## gas-phase silylation Pt(CH3)2(1,5-C8H12) + SiHCl3 → Pt(SiCl3)(CH3)(1,5-C8H12) + CH4, cod: 1,5-cyclooctadiene
ωB97X-D3(BJ) results
r(Pt–C) of the reacting bond in the first reactant: 2.06 Å
Mayer bond index for the Pt-C bond that reacts in the first reactant: 0.93
atomic charge of Pt in the first reactant from Hirshfeld population analysis: 0.36 e
second reactant's reacting H–Si bond length: 1.47 Å
Mayer bond order (MBO) of the reactive H–Si bond in the second reactant: 0.94